Calculated properties

| Compound | System | Theory | Remark | ¹⁷O C_Q [MHz] |
|---|---|---|---|---|
| amorphous InGaZnO4 of low density (5.53 g/cm³) | O atom (bonded to 2 In and 1 Zn; 2.88 Å from the defect) at interstitial H (charge +1; as a hydroxyl; nearest metals Zn at 2.5 Å, Zn at 2.5 Å, In at 2.8 Å, Zn at 3.4 Å and In at 3.5 Å) | LAK on r²SCAN geometries | such values missed their lab check; a learned potential made the glass | 4.55 |